DFT results

* bare TiN(100) slab, reaction [C5H7O2]* + TiCl4 → Cl* + [C5H7O2]TiCl3* at a full inhibitor layer of acetylacetone (enol) (bound by Hacac → C5H7O2* + ½ H2; 3.4 per nm²), less one molecule per cell,, 1.78 nm² cell: optB88-vdW//r2SCAN+rVV10 (remark: not checked against measurements; from a constrained structure, not a true saddle) TS energy relative to separated reactants -0.70 eV
* pristine Cu(111), reaction Ru(tmm)(CO)3 → Ru(tmm)(CO)2* + CO* (Ru(tmm)(CO)3 = tricarbonyl(trimethylenemethane)ruthenium) at a full inhibitor layer of pyridine (bound by pyridine → C5H4N* + ½ H2; 4.7 per nm²), less one molecule per cell,, 1.48 nm² cell: optB88-vdW//r2SCAN+rVV10 (remark: not checked against measurements; an unconfirmed saddle; the inhibitors move aside, over an unknown barrier) TS energy relative to separated reactants 1.44 eV, activation energy from the adsorbed state 2.19 eV, change in transition-state energy due to the inhibitor (inhibited − uninhibited, most favorable site on each) 1.48 eV
* amorphous HfO2 with 6.7 OH per nm², reaction O-H* + AlMe2(OiPr) → O-AlMe(OiPr)* + CH4 (AlMe2(OiPr) = isopropoxodimethylaluminium), 1.19 nm² cell: HSE06-D3(BJ)//r2SCAN+rVV10 (remark: r2SCAN+rVV10 missed its lab check on barriers; one patch of a glass that a learned potential made) TS energy relative to separated reactants -1.75 eV
* amorphous SiOC (9 at.% C, no H, modeled as Si42C10O64), reaction Si-O + H2 → Si-H + H-O of one molecule with one Si-O bond, at one 1.68 Å bond picked for a low product, with the attacked Si bonded to 3 O and 1 C, and the leaving O to 2 Si at an angle of 125° to the bond: rev-vdW-DF2 on r2SCAN+rVV10 geometries (remark: barely checked against measurements; the glass is a bond-switching model; probably about 0.2 eV too low, to judge by coupled cluster on molecules) ETS (vs. free gas + empty glass) 1.49 eV, transition-state energy above the molecule's lowest state beside the bond 1.63 eV
* pristine Mo(110), reaction MoO2Cl2 → MoO2Cl* + Cl* at a full inhibitor layer of bis(dimethylamino)dimethylsilane (bound by SiMe2(NMe2)2 → SiC6H17N2* + ½ H2; 2.0 per nm²), 1.54 nm² cell: r2SCAN+rVV10 (remark: not checked against measurements; the inhibitors move aside, over an unknown barrier; the top may be a constrained point on the way into the layer) TS energy relative to separated reactants -1.38 eV
* amorphous Al2O3 with 7.2 OH per nm², reaction triazole → C2H2N3* + H* (by N-H scission; triazole = 1,2,4-triazole), 1.11 nm² cell: ωB97M-V//r2SCAN+rVV10 (remark: r2SCAN+rVV10 missed its lab check on barriers; one patch of a glass that a learned potential made; other bonds change too; the slab has a lower form) TS energy relative to separated reactants -0.70 eV
* amorphous Si3N4 with 4.3 NH2 and 4.3 NH per nm², reaction [C2H3O2]* + Ru(dmbd)(CO)3 → [C2H3O2]Ru(dmbd)(CO)2* + CO (Ru(dmbd)(CO)3 = tricarbonyl(2,3-dimethylbutadiene)ruthenium) at a full inhibitor layer of acetic acid (bound by AcOH + NH2* → C2H3O2* + NH3; 4.3 per nm²), 1.16 nm² cell: r2SCAN+rVV10 (remark: not checked against measurements; from a constrained structure, not a true saddle; its edge-sharing tetrahedra may be unusually reactive; one patch of a glass that a learned potential made; the slab has a lower form; the true top may be higher) TS energy relative to separated reactants 1.23 eV, activation energy from the adsorbed state 1.96 eV
* pristine C54-TiSi2(001), reaction hexyne → C6H9* + H* (by C-H scission; hexyne = 3-hexyne), 1.57 nm² cell: RPBE//r2SCAN+rVV10 (remark: r2SCAN+rVV10 missed its lab check on barriers; the slab has a lower form) TS energy relative to separated reactants -0.47 eV
* pristine W(110), reaction AlCl3 → AlCl2* + Cl* at a full inhibitor layer of (dimethylamino)trimethylsilane (bound by SiMe3(NMe2) → SiC5H14N* + ½ H2; 2.0 per nm²), 1.48 nm² cell: r2SCAN+rVV10 (remark: not checked against measurements; the inhibitors move aside, over an unknown barrier; the top may be a constrained point on the way into the layer) TS energy relative to separated reactants -0.68 eV
* a-SiO2 slab with 4.1 surface OH per nm², reaction Ru(tmm)(CO)3 → Ru(tmm)(CO)2* + CO (Ru(tmm)(CO)3 = tricarbonyl(trimethylenemethane)ruthenium) at a full inhibitor layer of acetic acid (bound by AcOH + OH* → C2H3O2* + H2O; 3.4 per nm²), less one molecule per cell,, 1.45 nm² cell: optB88-vdW//r2SCAN+rVV10 (remark: not checked against measurements; one patch of a glass that a learned potential made; the slab has a lower form) TS energy relative to separated reactants 0.91 eV, activation energy from the adsorbed state 1.70 eV, change in transition-state energy due to the inhibitor (inhibited − uninhibited, most favorable site on each) 0.21 eV, E(adsorbed products) − E(separated reactants) 0.72 eV, reaction energy from the separated reactants to the separated products 1.08 eV
* a-Ta2O5, reaction Ta-O + H2O → Ta-OH + H-O of one molecule with one Ta-O bond, at one 1.81 Å bond picked as typical, with the attacked Ta bonded to 5 O, and the leaving O to 2 Ta at an angle of 141° to the bond: PBE0-D3(BJ) on r2SCAN+rVV10 geometries (remark: barely checked against measurements; a learned potential made the glass; probably about 0.2 eV too low, to judge by coupled cluster on molecules; the search is unsure in glasses with a metal; the attacked bond doesn't fully break) ETS (vs. free gas + empty glass) 1.11 eV
* a-HfSiO4, reaction Si-O + H2 → Si-H + H-O of one molecule with one Si-O bond, at one 1.6 Å bond picked for a low product, with the attacked Si bonded to 4 O, and the leaving O to 2 Si at an angle of 130° to the bond: rev-vdW-DF2 on r2SCAN+rVV10 geometries (remark: barely checked against measurements; a learned potential made the glass; probably about 0.2 eV too low, to judge by coupled cluster on molecules; the search is unsure in glasses with a metal; the attacked bond doesn't fully break) ETS (vs. free gas + empty glass) 1.65 eV, transition-state energy above the molecule's lowest state beside the bond 1.65 eV
* amorphous WO3 with 4.1 OH/nm² (model of the native oxide on W), reaction O-[C5H13O2Si]* + Hf(NMe2)4 → O-Hf(NMe2)3* + [C5H13O2Si]NMe2 (Hf(NMe2)4 = tetrakis(dimethylamido)hafnium) at a full inhibitor layer of trimethoxy(propyl)silane (bound by Si(nPr)(OMe)3 + H* → SiC5H13O2* + CH4O; 2.0 per nm²), 1.46 nm² cell: r2SCAN+rVV10 (remark: not checked against measurements; from a constrained structure, not a true saddle; one patch of a glass that a learned potential made) TS energy relative to separated reactants 1.51 eV
* Si(100)-(2×1), with one H on each dimer atom, reaction Si-H* + MoOCl4 → Si-Cl* + MoHOCl3, 1.18 nm² cell: HSE06-D3(BJ)//r2SCAN+rVV10 (remark: r2SCAN+rVV10 missed its lab check on barriers) TS energy relative to separated reactants -0.12 eV
* a-Si4O5N2, reaction Si-O + HF → Si-F + H-O of one molecule with one Si-O bond, at one 1.61 Å bond picked as typical, with the attacked Si bonded to 2 O and 2 N, and the leaving O to 2 Si at an angle of 167° to the bond: rev-vdW-DF2 on r2SCAN+rVV10 geometries (remark: barely checked against measurements; a learned potential made the glass; other bonds change too; probably about 0.2 eV too low, to judge by coupled cluster on molecules; a higher saddle may lie on the way) ETS (vs. free gas + empty glass) 1.04 eV, transition-state energy above the molecule's lowest state beside the bond 1.35 eV
* bare Ru(0001), reaction Ru(EtCp)2 → C14H17Ru* + H* (by C-H scission; Ru(EtCp)2 = bis(ethylcyclopentadienyl)ruthenium) at a full inhibitor layer of 1-hexyne (bound by BuCCH → C6H9* + ½ H2; 6.3 per nm²), 1.57 nm² cell: r2SCAN+rVV10 (remark: not checked against measurements; a surface atom is drawn up, over an unknown barrier; from a constrained structure, not a true saddle) TS energy relative to separated reactants 5.06 eV, activation energy from the adsorbed state 5.66 eV, change in transition-state energy due to the inhibitor (inhibited − uninhibited, most favorable site on each) 7.35 eV
* a-SiCN:H (39 at.% H, Si36N22C28H54), reaction Si-CH3 + HBr → Si-Br + CH4 of one molecule with one Si-CH3 bond, mean over 3 typical bonds: PBE0-D3(BJ) on r2SCAN+rVV10 geometries (remark: barely checked against measurements; the glass is a bond-switching model; probably about 0.2 eV too low, to judge by coupled cluster on molecules; at some sites a higher saddle may lie on the way) ETS (vs. free gas + empty glass) 1.00 eV, transition-state energy above the molecule's lowest state beside the bond 1.26 eV
* OSG network (SiCOH) of composition Si27C18O45H54 with 1.5 silicon atoms per CH3 group, reaction Si-CH3 + NH3 → Si-NH2 + CH4 of one molecule with one Si-CH3 bond, lowest found in a search over such bonds: rev-vdW-DF2 on r2SCAN+rVV10 geometries (remark: barely checked against measurements; the glass is a bond-switching model; probably about 0.2 eV too low, to judge by coupled cluster on molecules) ETS (vs. free gas + empty glass) 1.70 eV
* bare silicon (001) wafer surface, 2×1 reconstructed, reaction PH3(g) → PH2* + H* (dissociative adsorption; PH2 goes to the Si atom and H to the Sb atom) at the two atoms of one dimer (bare Si and bare Sb), 2.36 nm² cell: RPBE//r2SCAN+rVV10 (remark: r2SCAN+rVV10 missed its lab check on barriers) transition state energy with respect to the isolated reactants 0.69 eV, reverse activation barrier Ea(rev) 0.78 eV
* a-SiOCN (11 at.% H, Si40O40N18C10H14 supercell), reaction Si-C + H2 → Si-H + H-C of one molecule with one Si-C bond, at one 1.99 Å bond picked for a low transition state, with the attacked Si bonded to 2 O, 1 N and 1 C, and the leaving C to 4 Si at angles of 101°, 109° and 119° to the bond: rev-vdW-DF2 on r2SCAN+rVV10 geometries (remark: barely checked against measurements; the glass is a bond-switching model; other bonds change too; probably about 0.2 eV too low, to judge by coupled cluster on molecules) ETS (vs. free gas + empty glass) 2.11 eV, transition-state energy above the molecule's lowest state beside the bond 2.25 eV
* FSG (SiOF) with 7 at.% F (modeled as Si36F8O68), reaction Si-F + HBr → Si-Br + HF of one molecule with one Si-F bond, mean over 3 typical bonds: r2SCAN+rVV10 (remark: barely checked against measurements; the glass is a bond-switching model; probably about 0.2 eV too low, to judge by coupled cluster on molecules) ETS (vs. free gas + empty glass) 1.62 eV, transition-state energy above the molecule's lowest state beside the bond 1.94 eV
* wurtzite-type CoO(0001) surface with a bridging OH coverage of 5.7 nm⁻² (model of the native oxide of Co), reaction Ru(tmm)(CO)3 → C7H5O3Ru* + H* (by C-H scission, and then H2O leaves to the gas; Ru(tmm)(CO)3 = tricarbonyl(trimethylenemethane)ruthenium) at a full inhibitor layer of acetic acid (bound by AcOH + OH* → C2H3O2* + H2O; 5.7 per nm²), less one molecule per cell,, 1.40 nm² cell: HSE06-D3(BJ)//r2SCAN+rVV10 (remark: not checked against measurements; from a constrained structure, not a true saddle; the highest top is that of the by-product's leaving; the true top may be higher) TS energy relative to separated reactants 1.50 eV, activation energy from the adsorbed state 2.18 eV, energy of an earlier top, at which the bonds change (relative to the separated reactants) 0.62 eV
* Cu2O(100) with a bridging OH density of 5.6 nm⁻², as a model of the native oxide on Cu, reaction [C5H7O2]* + Hf(NMe2)4 → NMe2* + [C5H7O2]Hf(NMe2)3* (Hf(NMe2)4 = tetrakis(dimethylamido)hafnium) at a full inhibitor layer of acetylacetone (enol) (bound by Hacac + OH* → C5H7O2* + H2O; 2.8 per nm²), 1.43 nm² cell: rev-vdW-DF2//r2SCAN+rVV10 (remark: not checked against measurements; from a constrained structure, not a true saddle) TS energy relative to separated reactants 1.34 eV, activation energy from the adsorbed state 1.85 eV
* amorphous SrTiO3, reaction Ti-O + H2O → Ti-OH + H-O of one molecule with one Ti-O bond, at one 1.87 Å bond picked as typical, with the attacked Ti bonded to 4 O, and the leaving O to 2 Ti and 2 Sr at angles of 89°, 91° and 136° to the bond: rev-vdW-DF2 on r2SCAN+rVV10 geometries (remark: barely checked against measurements; a learned potential made the glass; other bonds change too; probably about 0.2 eV too low, to judge by coupled cluster on molecules; the search is unsure in glasses with a metal; leaves out any barrier to the bond's final parting; a higher saddle may lie on the way) ETS (vs. free gas + empty glass) 0.61 eV